- Zr2PtS6 in P-3m1, +3% uniaxial strain along [1-100]: rVV10 lowest optical phonon frequency at Γ (imaginary shown as negative) 26.91 cm-1
- Hf1 Pt3 S3 Se5 in Pm, monoclinic: r²SCAN+D3(BJ) lowest optical phonon frequency at Γ (imaginary shown as negative) 20.74 cm-1
- Au1 Pd2 V1 in P4/mmm, tetragonal: PBEsol lowest optical phonon frequency at Γ (imaginary shown as negative) 77.42 cm-1, ρph(300 K) in the ab plane 11.27 μΩ·cm, 300 K lattice-scattering resistivity along c 20.54 μΩ·cm, electron-phonon coupling strength λ 0.486, electron mean free path (EMFP) at 300 K 7.889 nm
- N2 Ti3 Zr1 in Amm2, orthorhombic: SevenNet-0 (machine-learned potential) lowest optical phonon frequency at Γ (imaginary shown as negative) -26.84 cm-1
- As1 O1 Sc1 Zn1 in P4/nmm, tetragonal: PBEsol lowest optical phonon frequency at Γ (imaginary shown as negative) 42.44 cm-1
- Ga1 Ni1 Ta1 in F4̄3m, cubic, +1% biaxial strain in the (001) plane: HSE06 lowest optical phonon frequency at Γ (imaginary shown as negative) 196.6 cm-1
- La3As2Se in Immm: HSE06 lowest optical phonon frequency at Γ (imaginary shown as negative) 87.96 cm-1
- As2 Nb3 P2 Ta1 in Cm, monoclinic, -2.4% biaxial strain in the (001) plane: PBEsol lowest optical phonon frequency at Γ (imaginary shown as negative) 139.0 cm-1
- tellurium dioxide (TeO₂) in Aea2, orthorhombic: rVV10 lowest optical phonon frequency at Γ (imaginary shown as negative) -51.24 cm-1
- Rb2InAlS4 in P2/m: PBEsol lowest optical phonon frequency at Γ (imaginary shown as negative) 62.24 cm-1, orientationally averaged electronic relative permittivity εr,∞ 5.554, direction-averaged n(0) 2.357
- Al1 In1 La2 O2 Sr4 in I4/mmm, tetragonal, on the lattice of Ca4La2AlInO2: PBEsol lowest optical phonon frequency at Γ (imaginary shown as negative) -38.87 cm-1
- Sr2Ir2AlSi in P4mm, -1.5% biaxial strain in the (001) plane: HSE06 lowest optical phonon frequency at Γ (imaginary shown as negative) 101.8 cm-1
- perovskite potassium tantalate, -2.4% uniaxial strain along [001]: r2SCAN (remark: doubtful: two programs disagree under PBEsol) lowest optical phonon frequency at Γ (imaginary shown as negative) -117.9 cm-1
- Bi1 In2 Sb1 Se4 in P2/m, monoclinic, +1.6% biaxial strain in the (001) plane: PET-OMAD-S (machine-learned potential) lowest optical phonon frequency at Γ (imaginary shown as negative) 39.07 cm-1
- Hf1 Ir1 Li1 Sn1 in F4̄3m, cubic: AM05 lowest optical phonon frequency at Γ (imaginary shown as negative) 150.9 cm-1, orientationally averaged electronic relative permittivity εr,∞ 15.77, direction-averaged n(0) 3.971, ne − no 0.000
- N4 Ta2 V1 Zr1 in P4mm, tetragonal: PBEsol (remark: not the ground state; doubtful) lowest optical phonon frequency at Γ (imaginary shown as negative) 54.10 cm-1
- Al2 In1 Rh1 in I4̄m2, tetragonal: PBEsol lowest optical phonon frequency at Γ (imaginary shown as negative) 82.59 cm-1
- Pt5 Ta1 in Cmmm, orthorhombic: EAM (force field) lowest optical phonon frequency at Γ (imaginary shown as negative) 78.54 cm-1
- Co1 Sn1 Zn2 in P6₃/mmc, hexagonal: r2SCAN lowest optical phonon frequency at Γ (imaginary shown as negative) 67.39 cm-1
- As1 Ga2 In2 N3 in Pmm2, orthorhombic, +3.6% biaxial strain in the (010) plane: r2SCAN lowest optical phonon frequency at Γ (imaginary shown as negative) 65.00 cm-1
- Cd1 Na1 P1 in P6₃/mmc, hexagonal: PBEsol lowest optical phonon frequency at Γ (imaginary shown as negative) -47.09 cm-1
- CaAuP in P63/mmc: PBEsol lowest optical phonon frequency at Γ (imaginary shown as negative) 58.85 cm-1
- Ge1 O1 Ti2 in R3̄m, rhombohedral: PBEsol lowest optical phonon frequency at Γ (imaginary shown as negative) 104.0 cm-1
- Al1 Co1 Nb1 Ni1 in F4̄3m, cubic, -1% uniaxial strain along [111]: r2SCAN lowest optical phonon frequency at Γ (imaginary shown as negative) 176.9 cm-1